First-principles data

* Co3Ge in Fm-3m: DFT (r2SCAN) bulk modulus 199 GPa
* Cs2CdCoO4 in I-4: r2SCAN+U bulk modulus 49 GPa
* hexagonal B4BeCTi3 in P-6m2: DFT (r2SCAN) bulk modulus 251 GPa
* Zr2CoCuGe2 in I-42d: DFT (r2SCAN) bulk modulus 142 GPa
* ZnCr(BO3)2 in R-3: r2SCAN+U bulk modulus 181 GPa
* monoclinic AsO3Y in P21/c: r2SCAN+rVV10 bulk modulus 102 GPa
* Y2O2Te in P-3m1: DFT (r2SCAN) bulk modulus 104 GPa
* rhombohedral C4HfMoTa2 in R-3m: DFT (r2SCAN) bulk modulus 315 GPa